Calculated properties

Calculations on the FeMn₃Si₄(0001) surface (R3) with r²SCAN yield a specific surface energy of 2.06 J/m². With r²SCAN, we obtain for the Ga₂HgSiAs₄(102) surface (I4̄) a specific surface energy of 0.57 J/m². Calculations on the ZnTlCsSiTe₄(111̄) surface (C2/c) with r²SCAN yield a specific surface energy of 0.14 J/m². With r²SCAN, we obtain for the ordered Mg₀.₂₅Zn₀.₇₅O(230) surface (Pmn2₁) a specific surface energy of 1.23 J/m². Calculations on the BeZnS₂(124) surface (Pmm2) with r²SCAN yield a specific surface energy of 0.58 J/m². Calculations on the Ni₂LaSrO₆(311) surface (Fm3̄m) with r²SCAN yield a specific surface energy of 1.21 J/m². Calculations on the zinc-blende boron monophosphide(111) surface (F4̄3m) with r²SCAN (remark: may be polar) yield a specific surface energy of 2.73 J/m². With r²SCAN, we obtain for the Be₃MgB₂N₂(011̄8) surface (R3m) a specific surface energy of 1.99 J/m². With r²SCAN, we obtain for the CrAlBeSe₄(110) surface (Imma) (remark: may be polar) a specific surface energy of 0.68 J/m². Calculations on the Ga₅Ta₂Ti₂Sb₃(100) surface (P2) with r2SCAN+rVV10 yield a specific surface energy of 1.45 J/m². With r2SCAN+U, we obtain for the HfCrSbO₆(101̄3) surface (P3̄1c) a specific surface energy of 1.59 J/m². With GGA-PBEsol, we obtain for the PdRh₂NiY₄(011̄8) surface (R3̄m) (non-spin-polarized) a specific surface energy of 1.25 J/m². With r2SCAN+rVV10, we obtain for the SnHfS₃(103) surface (Pnma) a specific surface energy of 0.28 J/m². Calculations on the Hf₄Rb₄Ge₃O₁₆(100) surface (P1) with r²SCAN (remark: perhaps lowered by a distortion) yield a specific surface energy of 0.76 J/m². Calculations on the Ga₂In₂ZnAs₄Te(100) surface (P1) with r2SCAN+rVV10 yield a specific surface energy of 0.85 J/m². Calculations on the (103) surface of KAcS2 (P4/mmm) with r2SCAN+rVV10 (remark: perhaps lowered by a distortion) yield a specific surface energy of 0.58 J/m².